Computed values

adsorbate-free Mo(110), surface Mo atom (bonded to 10 Mo, and to Cl of the adsorbate; level with the adsorbate-free surface's top heavy atom; one of 7 alike) beside reacted NbCl5 (split into Cl2Nb (on Mo) and 3 × Cl (on Mo)), coverage 0.89 per nm² by RPBE ΔSCF on r²SCAN+rVV10 geometries (remark: its lab check passed, but had no case like this; other products may be lower) → Mo 3d5/2 BE (vs. E$_F$, one-point calibration to experiment) 227.73 eV, ΔBE(Mo 3d5/2) vs. the substrate peak -0.17 eV